Computed values

Experimentally, ScPO4 (I41/amd) has a = 6.578, c = 5.79 Å (tetragonal). Within BLYP, zircon-type ScPO4 is found to have a lattice parameter a of 6.721 angstrom and a length of lattice vector c of 5.867 angstrom.